DFT results

## amorphous InGaZnO4 of low density (5.53 g/cm³), O atom (bonded to 2 In and 1 Zn; 3.63 Å from the defect) at an O vacancy (charge +2; the missing O was bonded to 2 Ga and 3 Zn; nearest metals Zn at 2.1 Å, Ga at 2.2 Å, Zn at 2.4 Å, Zn at 2.4 Å and Ga at 2.8 Å)
LAK on r²SCAN geometries results
remark: such values missed their lab check; a learned potential made the glass; includes a lasting rearrangement of the glass
¹⁷O quadrupole coupling constant (C_Q): 4.55 MHz